formula	symmetry	case	functional	remark	result
FeCo10Ni	Pmm2	at 5 GPa	HSE	doubtful: the cell isn't fully relaxed	volume 11.3 Å³/atom
Mn3Co	P63/mmc, #194	at 2 GPa	HSE	-	density of states within about 0.2 eV of the Fermi level 0.779 states/eV per atom